Computed values

| crystal | case | theory | remark | defect level (+2/+1) above E_V of a-In3GaZn2O8 [eV] |
|---|---|---|---|---|
| substitutional N on an O site with added H near the amorphous Al2O3/amorphous In3GaZn2O8 interface | a-In3GaZn2O8 side of interface 1, d = 2.4 Å | r²SCAN | one site in one model; a metastable level in HSE06; the glass itself may hold the carrier; the passivant doesn't stay bonded at the defect; includes a wider rearrangement of the stack; the same calculation in HSE06 missed its lab check | 0.77 |